DFT (r2SCAN) predicts that the (101) face of GdPd2Si (Pnma) (Gd termination above Gd and Pd2Si) has a m_loc of the uppermost Gd sites of 7.05 Bohr magnetons.

DFT (r2SCAN) gives the (001) face of La2Al2Ge3 (C2/m) (La termination above Ge) a surface energy of 0.82 J m-2.